Calculated properties

LDA run on wurtzite Al0.67Sc0.33N with In on 2.08% of the cation sites, stress-free, one quasi-random Al31Sc16InN48 cell, uniform polarization reversal through the layered hexagonal structure (remark: not checked against measurements) finished: polarization reversal barrier = 51.9 meV per formula unit, ΔE(reversed − initial), same dopant site occupancy = 5.7 meV per formula unit, spontaneous polarization Ps (half the switched charge along c) = 109.4 μC/cm²
ωB97M-V//ωB97X-D3(BJ) run on dissociation of gaseous ZrI4⁺ into ZrI3 and I⁺ (remark: not checked against measurements; includes a large, rough spin-orbit shift) finished: dissociation energy D_0 = 4.23 eV
r2SCAN+rVV10//rev-vdW-DF2 run on splitting of SiFCH3* into CH3* and SiF* on the TaSi2(10-12) surface with silicon as the outermost layer (remark: not checked against measurements) finished: reaction energy with each species adsorbed separately = -0.39 eV
LDA run on In-doped wurtzite AlN with In on 8.33% of cation sites, stress-free, one quasi-random Al44In4N48 cell, single domain (remark: not checked against measurements) finished: e33 piezoelectric coefficient = 1.55 C/m2, e31 piezoelectric coefficient = -0.65 C/m2, e15 piezoelectric coefficient = -0.38 C/m2, piezoelectric stress constant e31,f of a clamped thin film = -1.13 C/m2
LAK + Boltzmann transport with a constant mean free path run on Bi2Ta3S6 in P63/mcm, r2SCAN structure (remark: not checked against measurements) finished: transverse orbital magnetoresistance ratio averaged over three axes for field times mean free path of 100 T nm = 1.4 %, transverse orbital magnetoresistance ratio averaged over three axes for field times mean free path of 1000 T nm = 25 %, three-axis-averaged longitudinal orbital magnetoresistance at Bλ = 100 T·nm = 0.16 %, three-axis-averaged longitudinal orbital magnetoresistance at Bλ = 1000 T·nm = 2.6 %
r2SCAN run on threefold-coordinated Si atom bonded to two N and one O, close to the Si4O5N2/Si(001) interface, 1.9 Å into the amorphous Si4O5N2 from interface 1, total charge 0, reaction: Si-H + H2O → Si-OH + H2 (remark: one path at one site in one model; not checked against measurements) finished: initial-state energy relative to the isolated neutral passivated site and gas-phase H2O = -0.38 eV, transition-state energy relative to the isolated neutral passivated site and gas-phase H2O = 1.45 eV, EFS relative to isolated neutral passivated site + H2O(g) = -0.98 eV
ωB97M-V/SMD//B3LYP-D4 run on Ge–Ge bond-breaking reaction of NH4⁺/HF2⁻ with GeH2(GeH3)-GeH3, a cluster model for germanium, in water, 3 further explicit waters, etchant at 1 mol/L, its parts already together, direct path with no adduct (remark: this method missed its lab check; no saddle was found, so a constrained structure stands in for it; in ωB97M-V/SMD it lies below a neighboring minimum, so is no barrier from that side) finished: ΔG(TS1) vs. separated reactants (Ge-F forms, Ge-Ge breaks, H transfer, 25 °C) = 149.6 kJ/mol, Gibbs free energy of TS2 (Ge–F bond formation) relative to the separated reactants at 25 °C = 149.8 kJ/mol
r2SCAN+rVV10 with PBEsol's Born charges and ε∞ run on perovskite CaTiO3:La,Al (4 La_Ca + 4 Al_Ti per 8 f.u.), one quasi-random cell, stress-free, space group P1, pseudocubic axes a ≤ b ≤ c, single domain at 0 K and fixed strain (remark: this method missed its lab check; the perovskite cell's tilts and polarity may come from its cation order; r2SCAN+rVV10 overestimates undoped CaTiO3's permittivity) finished: avg. static dielectric constant κ = 44.2, a-axis static dielectric constant = 45.6, b-axis static dielectric constant = 39.6, static k value in the c direction = 47.3